DFT results

TiV3O6 (R3) by HISS => calculated bandgap 2.07 eV
AgAl$_4$Si (P4/mmm) by PET-OMat-S (machine-learned potential) => ΔH$_f$ 0.05 eV atom⁻¹